Simulation summary

When a neutral Pt-on-Nb antisite in Nb6PtAl [Pm-3] (32-atom cell) is calculated with r2SCAN-L, the N(E) within ~0.4 eV of EF is 1.061 states/eV per atom.
When hexagonal ZrO [P-62m] is calculated with GGA-PBEsol, the N(E) within ~0.4 eV of EF is 0.109 states/eV per atom.
We ran DFT-LDA on Zr substituting for Sr in Sr2NiZn2P3 [P63/mmc] (1 in 12) and found that its N(E) within ~0.4 eV of EF is 0.285 states/eV per atom.
When trigonal Ba3O9Ru2Zn [P-3m1, no. 164] is calculated with r2SCAN-L (remark: doubtful: the average over energy may be far from the value at the Fermi level itself, and can even change the other way), the N(E) within ~0.4 eV of EF is 0.643 states/eV per atom.
When rhombohedral Co2FeNiSe6 [R3, no. 146] is calculated with r²SCAN, the N(E) within ~0.4 eV of EF is 0.543 states/eV per atom.
We ran GGA-PBEsol on a neutral missing Nb atom (VNb) in tetragonal Au2NbZn3 [P4/mmm, no. 123] (24-atom cell) and found that its N(E) within ~0.4 eV of EF is 0.464 states/eV per atom.
When a neutral missing Rh atom (Va_Rh) (next to 4 Pt, 4 Rh and 4 V) in orthorhombic PtRh2V [Ama2, no. 40] (32-atom cell) is calculated with HSE, the N(E) within ~0.4 eV of EF is 0.557 states/eV per atom.
When a neutral missing C atom (VC) (next to 2 Si and 2 Ta) in tetragonal C2SiTa [P-4m2, no. 115] (32-atom cell) is calculated with GGA-PBEsol, the N(E) within ~0.4 eV of EF is 0.333 states/eV per atom.
When Ge substituting for Ga in Ca3Ir2Ga [R-3c] (1 in 4) is calculated with GGA-PBEsol, the N(E) within ~0.4 eV of EF is 0.511 states/eV per atom.
We ran r2SCAN+D3(BJ) on Si replacing Al (SiAl) in tetragonal AlPt6Ta [P4/mmm, no. 123] (1 in 4) and found that its N(E) within ~0.4 eV of EF is 0.327 states/eV per atom.
We ran HSE on Ge replacing In (GeIn) in cubic InPd3 [Pm-3m, no. 221] (1 in 8) and found that its N(E) within ~0.4 eV of EF is 0.523 states/eV per atom.
When a neutral Ta vacancy in TaZnAl2 [P4/mmm] (32-atom cell) is calculated with DFT-LDA, the N(E) within ~0.4 eV of EF is 0.331 states/eV per atom.
We ran v2-sregTM on a sheet of Hf3TaSe8 and found that its N(E) within ~0.4 eV of EF is 0.319 states/eV per atom.
When a neutral missing C atom (VC) (site 1 of 3) in monoclinic CGe2Si [Pm, no. 6] (24-atom cell) is calculated with HSE, the N(E) within ~0.4 eV of EF is 0.120 states/eV per atom.
We ran HISS on potassium substituting for titanium in C54 TiSi2 (25% K substitution) and found that its N(E) within ~0.4 eV of EF is 0.314 states/eV per atom.
When Co replacing Ni (CoNi) in tetragonal CuNiP2Sr [I-4m2, no. 119] (1 in 5) is calculated with r2SCAN+rVV10, the N(E) within ~0.4 eV of EF is 0.367 states/eV per atom.